DFT results

At the RPBE on r²SCAN+rVV10 geometries level, one Ru atom on free-standing monolayer 1H-MoS2 with one S vacancy in the upper face (remark: not checked against measurements; assumes that the spin changes freely) shows a barrier to pass through the sheet from where it lands (from above) of 4.04 eV and a barrier to pass through the sheet from where it lands (from below) of 2.42 eV.

At the HSE06 on r²SCAN geometries level, an O atom (bonded to 1 Ga and 3 Zn at 1.93 to 2.02 Å) in amorphous Ga-Zn oxide (Ga:Zn = 1:2) (defect-free, quenched sample 1) (remark: such values missed their lab check; a learned potential made the glass) shows a quadrupole coupling C_Q of ¹⁷O of 1.49 MHz.

At the r²SCAN-D4//ωB97X-D3(BJ) level, gaseous HCOF (name: formyl fluoride) shows an adiabatic ionization energy of 12.06 eV.

At the transition-state theory on r²SCAN-D4//PBE0-D3(BJ) with Lindemann falloff level, the gas-phase reaction Ru(Me-amd)2(CO)2 → RuH(Me-amd)(CO)2 + CH3NC(CH3)NCH2 (Me-amd: N,N'-dimethylacetamidinate) (remark: the same calculation in ωB97M-V missed its lab check on main-group rates; the saddle lies below the separated products; a bond opens before this saddle, over an unknown barrier) shows a log10 of an upper bound on the rate constant in s⁻¹ (300 °C, in 100 Pa of N2) of 2.1.

According to r²SCAN ΔSCF on HSE06 geometries, an O atom (bonded to 2 Si at 1.62 Å with an angle of 160°; 4.9 Å from the defect's centre; 5.3 Å into the amorphous SiO2 from the interface) at an O vacancy (charge 0; 3.3 Å into the amorphous SiO2 from the interface) in a stack of orthorhombic Hf0.5Zr0.5O2(100)/amorphous SiO2 stack (remark: atoms' shifts narrowly missed their lab check; one small model of the interface; the alloy is an ordered stand-in) has a core-level O 1s binding-energy shift (relative to the same atom without the defect) of -0.02 eV.

At the DD-PBE0 on HSE06 geometries level, Cd_i in silicon (Si) (charge +1, spin 1/2, about Td symmetry, nucleus: Si with 4 Si at 2.35 to 2.46 Å and 1 Cd at 2.80 Å, 2.8 Å from the atom with the most spin, mean of 6 alike) (remark: this charge is never the stable one; probably depends on the cell's size) shows a net spin on the atom (in its Voronoi cell) of 0.013 electrons.

According to LAK with a full core hole on r²SCAN geometries, an O atom (neighbours Ga at 1.83 Å (which has 4 O), Zn at 2.16 Å (5 O), Zn at 2.18 Å (5 O), In at 2.19 Å (5 O); 3.35 Å from the defect) at an O vacancy (charge +2; the missing O was bonded to 2 In and 2 Zn; nearest metals Zn at 1.7 Å, In at 2.6 Å, Ga at 3.0 Å, Zn at 3.1 Å and Zn at 3.2 Å) in amorphous InGaZnO_x (In/Ga/Zn molar ratio 1/1/2) (1 eV smearing, energy calibration from the experimental ZnO peak position) (remark: such values missed their lab check; a learned potential made the glass; includes a lasting rearrangement of the glass) has an onset of the O K-edge absorption (where the cross-section reaches 0.25 Mb) of 531.70 eV, a centroid of the O K-edge absorption (over 528 to 548 eV) of 538.26 eV, a peak energy of the O K-edge absorption (1st of 3 peaks) of 534.7 eV, a peak energy of the O K-edge absorption (2nd of 3 peaks) of 542.7 eV and a peak energy of the O K-edge absorption (3rd of 3 peaks) of 544.9 eV.

According to DFT-PBEsol, wurtzite GaN with Ca on 25% of the cation sites and Zr on 25% of the cation sites (stress-free, one quasi-random Ga24Ca12Zr12N48 cell, uniform polarization reversal through the layered hexagonal structure) (remark: the same calculation in r2SCAN+rVV10 missed its lab check; real films switch at far lower fields) has an intrinsic coercive field from the path's steepest slope (forward) of 9.8 MV/cm and an intrinsic coercive field from the path's steepest slope (backward) of 11.4 MV/cm.

According to LC-ωPBE-D3(BJ)/SMD//B3LYP-D4, the aqueous cleavage of the Si-N bond of Si(CH3)(NH2)2-NHSiH3 (a cluster model of SiCN) by water (3 further explicit waters, in pure water, associative path) (remark: this method missed its lab check; the change with temperature is unreliable; ωB97M-V's Si-N barriers are far below those from measured etch rates) has a log10 of the Eyring rate per bond in s⁻¹ (80 °C, in pure water) of 0.7 and a log10 of the Eyring rate per bond in s⁻¹ (160 °C, in pure water) of 1.4.

At the ωB97M-V//ωB97X-D3(BJ) level, the reactant complex of the gas-phase reaction MoCl5 + Si(CH3)(OSiH3)3 → Mo(CH3)Cl4 + SiCl(OSiH3)3 (doublet; second reactant: a molecular model of a methyl; surface modeled: a low-k organosilicate) (remark: not checked against measurements) shows an enthalpy at 298 K relative to the separated reactants of -40.5 kJ/mol.

At the HSE06 on r²SCAN geometries level, zinc-blende SiC (3C, F-43m) with 3.7% In substitution on the Si sublattice (1.8×10²¹ dopants/cm³) (periodic neutral impurities, r2SCAN lattice of the undoped host, spin-orbit coupling neglected) (remark: not checked against measurements; its carriers are neither clearly free nor bound) shows a shift of the conduction band edge on doping (aligned at the host's cores) of 0.105 eV, a spectral weight kept by the conduction band edge of 97 %, a share of the conduction band edge on In of 3.6 % and a spin splitting of the conduction band edge (minority minus majority) of 0.005 eV.

According to optB88-vdW//rev-vdW-DF2, the reaction SiCl3OC(CH3)(CHC(CH3)(O))* → acac* + SiCl3* on Ru/Si-terminated CsCl-type RuSi(110) (acac: acetylacetonate) (remark: the same calculation in rev-vdW-DF2 missed its lab check; a lower, chelated state may have been missed; DFT didn't follow the whole path) has an activation barrier from the adsorbed reactant of 0.79 eV.

According to hybrid DFT (HSE06), Pt_B in hexagonal boron nitride has an emission width at 300 K (hole capture at charge -1) of 0.55 eV.

According to r²SCAN+rVV10//rev-vdW-DF2, an adlayer of CN on Al-terminated RuAl(100) (1.07 nm² cell) (remark: not checked against measurements) has a mean formation energy per adsorbate (0.9 per nm², against CH4(g), NH3(g) and H2(g)) of 2.41 eV, a mean formation energy per adsorbate (3.7 per nm², against CH4(g), NH3(g) and H2(g)) of 2.45 eV, a mean formation energy per adsorbate (5.6 per nm², against CH4(g), NH3(g) and H2(g)) of 2.51 eV and a mean formation energy per adsorbate (7.4 per nm², against CH4(g), NH3(g) and H2(g)) of 2.62 eV.

At the HSE06 on r²SCAN+rVV10 geometries level, ZrO2 (T phase, P42/nmc symmetry) (coherent with the (111) plane of the polar phase at +2% biaxial strain, in its own most stable orientation) (remark: not checked against measurements) shows a highest filled level relative to the polar Pca21 film's (aligned at the anions) of -0.21 eV and a lowest empty level relative to the polar Pca21 film's (aligned at the anions) of -0.03 eV.

According to rev-vdW-DF2, the elementary step Mo(C6H6)* + * → Mo* + C6H6* on Mo(110) has a Mo-C distance in the transition state (breaking bond) of 3.29 Å, a magnitude of the transition state's imaginary frequency (rigid slab) of 59 cm-1, a net Bader charge on the adsorbate in the transition state of -1.02 e and a zero-point correction to the forward barrier of 0.02 eV.

At the DLPNO-CCSD(T)/CBS//B3LYP-D4 plus ωB97M-V/SMD solvation level, Si(CH3)(OSiH3)3 + HCl → SiCl(CH3)(OSiH3)2 + SiH3(OH) (in water) (1 M in pure H2O, no dissociation, no explicit solvent waters) (remark: checked against only a few measurements) shows a Gibbs energy of reaction at 25 °C of 9.9 kJ/mol.

According to DD-r²SCAN, Ir_Al in α-alumina (μ_tot(q = 0) = 0 μB, μ_tot(q = -1) = 1 μB) (remark: such values missed their lab check) has an emission width at 0 K (hole capture at charge -1) of 0.83 eV.

At the r²SCAN+rVV10//rev-vdW-DF2 level, SiCl2I2* dissociation to SiCl2I* + I* over Si-terminated TiSi(210) (lattice constants b < c < a) (remark: not checked against measurements; an adsorbate has partly split) shows a reaction energy (each species adsorbed separately) of -0.82 eV.

At the transition-state theory on optB88-vdW//r²SCAN+rVV10 level, the reaction OH* + triazole → C2H2N3* + H2O (triazole = 1,2,4-triazole) on methylated amorphous SiO2 (a model of SiOCH), with 2.8 Si-CH3 and 1.4 OH per nm² (1.45 nm² cell, gas at 10 Pa) (remark: r2SCAN+rVV10 missed its lab check on sticking probabilities; one patch of a glass that a learned potential made; the slab may have a lower form) shows a log10 of the net rate per site in s⁻¹, ignoring competing reactions (150 °C) of -6.6, a log10 of the net rate per site in s⁻¹, ignoring competing reactions (250 °C) of -5.4, a log10 of the net rate per site in s⁻¹, ignoring competing reactions (350 °C) of -4.7 and a log10 of the net rate per site in s⁻¹, ignoring competing reactions (450 °C) of -4.2.

According to optB88-vdW//rev-vdW-DF2, the decomposition of surface-bound SiHCl to surface-bound SiH and chlorine adatom on Rh(111) (remark: the same calculation in rev-vdW-DF2 missed its lab check) has an activation barrier from the adsorbed reactant of 0.10 eV.

According to rev-vdW-DF2, Al(CH3CH(CH2)CH3)2Cl adsorbed on Al/Rh-terminated RhAl(110) (remark: an adsorbate has partly split) has a longest C-H bond length within the adsorbate of 1.16 Å and a Al-Cl bond length within the adsorbate of 2.71 Å.

According to hybrid DFT (HSE06), Ni on Hf's site in monoclinic HfO2 (P21/c) (net spin 1 μB at charge +1 and 2 μB at charge 0) (remark: the same atoms are lower as another defect; the spin is unsure) has a transition level above valence band (+1/0) of 0.62 eV and a transition level below conduction band (+1/0) of 5.10 eV.

According to DFT (r2SCAN), Ce-doped monoclinic HfO2 (P21/c) with 12.5% of cation sites substituted (fully relaxed Hf28Ce4O64 supercell, one special quasi-random structure) has a mean static permittivity (at fixed strain) of 19.6, a lowest principal static permittivity (at fixed strain) of 16.8, a middle principal static permittivity (at fixed strain) of 20.0 and a highest principal static permittivity (at fixed strain) of 22.1.

At the ωB97M-V/SMD//B3LYP-D4 level, the intermediate in the aqueous cleavage of the Si-Si bond of SiH(OH)2-SiH3 (a cluster model of silicon) by HF (3 further explicit waters, etchant at 1 mol/L, associative path; at this point: adduct) shows a Si-Si Wiberg bond order (bond to the leaving group) of 0.90, an intrinsic atomic orbital charge on the central Si of 1.28 e, an intrinsic atomic orbital charge on the leaving Si of 0.28 e and a Si-F Wiberg bond order (new bond) of 0.42.

According to a collision-limit estimate on r²SCAN-D4//PBE0-D3(BJ), the gas-phase reaction Zr(NMe2)3(OH) → Zr(NMe2)2(OH) + NMe2 (remark: not checked against measurements) has a log10 of an upper bound on the high-pressure rate constant in s⁻¹ (200 °C) of -18.5, a log10 of an upper bound on the high-pressure rate constant in s⁻¹ (300 °C) of -12.0 and a log10 of an upper bound on the high-pressure rate constant in s⁻¹ (400 °C) of -7.4.

According to DLPNO-CCSD(T)/CBS//B3LYP-D4 plus ωB97M-V/SMD solvation, the aqueous cleavage of the Si-F bond of Si(OSiH3)3-F (a cluster model of fluorinated SiO2) by OH⁻ (3 further explicit waters, etchant at 1 mol/L, associative path) (remark: this method missed its lab check; no saddle was found, so a constrained structure stands in for it) has a Gibbs energy of the first transition state relative to the separated reactants (Si-O forms, 25 °C) of 49.5 kJ/mol.

At the ωB97M-V//ωB97X-D3(BJ) level, the gas-phase ion-pair formation e⁻ + NEt3 → NEt2⁺ (rearranged) + C2H5⁻ + e⁻ (parent molecule: triethylamine) (remark: not checked against measurements) shows a thermochemical threshold energy at 0 K of 8.46 eV.

According to DFT (r2SCAN), the O-site F dopant in a-In2O3 (oxygen position formerly bound to four indium atoms at 2.06, 2.13, 2.21 and 2.44 Å, Fermi level at the bottom of the conduction band, relative to half a molecule each of F2 and O2) (remark: a learned potential made the glass; not checked against measurements; one site in one model) has a formation energy (charge +1) of -1.43 eV.

According to r²SCAN+rVV10 with spin–orbit coupling, Se adatom on freestanding monolayer 1T-HfSe2 (remark: one charge is never the lowest in HSE06 (negative U); such values missed their lab check) has a transition level above valence band (+2/+1) of -0.64 eV, a transition level below conduction band (+2/+1) of 1.42 eV, a transition level relative to the vacuum level (+2/+1) of -6.35 eV, a transition level above valence band (+1/0) of -0.67 eV, a transition level below conduction band (+1/0) of 1.46 eV and a transition level relative to the vacuum level (+1/0) of -6.39 eV.

According to non-spin-polarized r²SCAN+rVV10//rev-vdW-DF2, the decomposition of *Ti(NH2)Br to *TiBr and *NH2 over TiN(100) (remark: the same calculation in rev-vdW-DF2 missed its lab check; these minima needn't be the lowest) has a forward barrier from the local minimum just before the transition state of 2.036 eV and a reverse barrier from the local minimum just after the transition state of 0.009 eV.

According to ωB97M-V//ωB97X-D3(BJ), the gas-phase dissociation Ir(O2CH)2⁻ → Ir(O2CH)⁻ (rearranged) + O2CH (remark: not checked against measurements; a ground state's spin is unsure) has a dissociation energy at 0 K of 4.60 eV.